Calculations on Te in place of Ge at the interface of Al(001) on Ge(001) (1.55×10¹⁴ per cm²) with r2SCAN meta-GGA (remark: a lone dopant may differ; an idealized interface; this method failed its lab check) yield an electron Schottky barrier height of 0.14 eV and a p-type Schottky barrier height of 0.21 eV.
With r2SCAN+rVV10 with HSE06 band edges, we obtain for monolayer MoSe2 on Re(10-10) (remark: this method failed a lab check: a barrier's change between two contacts, against spectra) an n-type Schottky barrier height of 0.727 eV and a p-type Schottky barrier height of 1.078 eV.
Calculations on the Mo–AlGaSb2 (110) interface with r2SCAN with HSE06 band edges (remark: this method failed a lab check: a barrier's change between two contacts on one III–V crystal; this method failed a lab check: a barrier's change between two nitrides or other such compounds on Si or Ge) yield an n-type Schottky barrier height of 0.31 eV and a p-type Schottky barrier height of 0.54 eV.
Calculations on a film of face-centered cubic Ag (100) on monoclinic TaON (11-1) with r2SCAN+rVV10 with HSE06 band edges (remark: this method failed a lab check: a barrier's change between two metals on one substrate) yield an n-type Schottky barrier height of 0.22 eV and a p-type Schottky barrier height of 2.86 eV.